Calculated properties

With r2SCAN meta-GGA, we obtain for La2Zn5Al3 in Ibam an abs. cross section per particle volume (small sphere in water, 400–700 nm) of 14 μm²/μm³ and an abs. cross section per particle volume (small sphere in water, 700–1350 nm) of 6.0 μm²/μm³.
Calculations on cobalt metastannate in R3c with r2SCAN+U yield a mean atoms-in-molecules (AIM) charge on Co of 1.39 e, a mean atoms-in-molecules (AIM) charge on Sn of 2.57 e and a mean atoms-in-molecules (AIM) charge on O of -1.32 e.
With r2SCAN meta-GGA, we obtain for SrRu$_2$IrGa$_4$ in R$\bar{3}$m a compression modulus of 106 GPa.
Calculations on Ba$_2$MnSnTe$_5$ in Cmc2$_1$ with r2SCAN+rVV10 yield a Mn–Te nearest-neighbor distance of 2.71 Å, a Sn–Te nearest-neighbor distance of 2.75 Å and a Ba–Te nearest-neighbor distance of 3.41 Å.
With r2SCAN meta-GGA, we obtain for Bi2MgPdO6 in P21/c a bismuth 6s occupation number per atom of 1.8, an occupied Bi 6s band center relative to the valence band maximum of -8.60 eV, a bismuth 6p occupation number per atom of 1.3, an occupied Bi 6p band center relative to the valence band maximum of -3.92 eV, a palladium 4d occupation number per atom of 7.9 and an occupied Pd 4d band center relative to the valence band maximum of -4.13 eV.
With HSE06 hybrid DFT, we obtain for Bi$_2$AsSe in P2/c a calculated band gap of 0.0 eV.
Calculations on MgAgGa6 in Cmmm with r2SCAN meta-GGA yield a silver 4d occupation number per atom of 9.7, a barycentre of the filled part of the Ag 4d band referenced to the Fermi energy of -5.50 eV, a gallium 4s occupation number per atom of 1.3, a barycentre of the filled part of the Ga 4s band referenced to the Fermi energy of -5.55 eV, a gallium 4p occupation number per atom of 2.0 and a barycentre of the filled part of the Ga 4p band referenced to the Fermi energy of -4.00 eV.
With r2SCAN meta-GGA, we obtain for dellaite (Ca$_6$Si$_3$O$_{11}$(OH)$_2$) a mean atoms-in-molecules (AIM) charge on Ca of 1.62 e, a mean atoms-in-molecules (AIM) charge on H of 0.53 e, a mean atoms-in-molecules (AIM) charge on Si of 3.31 e and a mean atoms-in-molecules (AIM) charge on O of -1.59 e.